DFT results

low quartz (SiO₂), nearest-neighbor Ge_Si–V_O pair, overall spin moment 0 μB when the defect charge is +2, 1 μB when it is +1 by HISS (remark: one charge is never the lowest (negative U); an unsure charge correction; one vibration describes it poorly; such values missed their lab check) -> Huang Rhys factor (charge +2, from the geometry of charge +1) 100, effective phonon energy (charge +2, along the +2/+1 configuration coordinate) 20 meV, Huang Rhys factor (charge +1, from the geometry of charge +2) 100, effective phonon energy (charge +1, along the +2/+1 configuration coordinate) 31 meV
bilayer of a-Al₂O₃ on top of a-InGaZn₄O₇, O atom (bonded to 2 Al at 1.74 to 1.76 Å and 1 Zn at 1.93 Å; bonded to the added Zn; 3.1 Å into the amorphous Al2O3 from the interface) at Zn on Al's site (charge -1; 2.1 Å into the amorphous Al2O3 from the interface) in a stack by PBEsol ΔSCF on HSE06 geometries (remark: atoms' shifts narrowly missed their lab check; one small model of the interface) -> core-level O 1s binding-energy shift (relative to the mean line inside the amorphous Al2O3 without the defect) -0.13 eV, initial-state part of the O 1s shift (relative to the mean line inside the amorphous Al2O3 without the defect) 0.00 eV, final-state (screening) part of the O 1s shift (relative to the mean line inside the amorphous Al2O3 without the defect) -0.13 eV
amorphous In-Ga oxide (In:Ga = 1:2), O atom (neighbours Ga at 1.86 Å (which has 4 O), Ga at 1.89 Å (4 O), In at 2.17 Å (6 O)), defect-free, quenched sample 7 by r2SCAN meta-GGA (remark: not checked against measurements; a learned potential made the glass) -> initial-state O 1s binding-energy shift (relative to its element's mean in the defect-free film) 0.17 eV
the reaction AlCpI* → AlI* + (Cp)* on Al-terminated NiAl(100) by harmonic transition-state theory on optB88-vdW//rev-vdW-DF2 (remark: the same calculation in rev-vdW-DF2 missed its lab check on barriers; the barrier may be far too high, as the path may not begin at the reactant's lowest pose; further bonds break past the saddle) -> log10 of the backward rate constant in s⁻¹ (300 °C, per site at unit coverages) 1.5
wurtzite-structure Al₀.₆₇Sc₀.₃₃N containing 8.33 at.% zinc and 8.33 at.% silicon relative to total cations, cell relaxed to zero stress, single Al₂₄Sc₁₆Si₄Zn₄N₄₈ SQS, lowest-energy polarization inversion path found with no imposed uniformity, 48 f.u. by HSE06 on r2SCAN+rVV10 geometries (remark: not checked against measurements) -> switching barrier 59.4 meV per formula unit
diffusion of the pair of substitutional Cl and a vacancy on N sites along the Σ7 (21-30) twin boundary in WC-type TaN by RPBE (remark: not checked against measurements) -> migration barrier (along [0001]) 3.50 eV, migration barrier (along [4-510]) 5.82 eV
bare (1̄11) surface of monoclinic ZrO₂, C atom (in C2H6N; bonded to 3 H and N; C-N 1.44 Å; one of 3 alike) of the adsorbed product of the step Hf(NMe2)3* → Hf(NMe2)2* + NMe2* (earlier: Hf(NMe2)4 dissociates at its bond to NMe2), coverage = 0.75/nm2 by HSE06 ΔSCF on r2SCAN+rVV10 geometries (remark: not checked against measurements; the product may have lower forms) -> core-level C 1s binding-energy shift (relative to C bonded to 3 H and N in gaseous Hf(NMe2)4, a mean over 8 such atoms) -0.73 eV
vacant Si site near the boundary between SiO₂ and a Si(111) substrate, site with 4 bonded Si neighbours, 3.8 Å into Si from interface 2 by TASK (remark: one site in one model; the defect moves or rebonds away from this site; a nearby site is lower; a lower state of another sort isn't counted; includes a wider rearrangement of the stack; the same calculation in HSE06 missed its lab check) -> transition level above valence band of Si (+2/0) 0.19 eV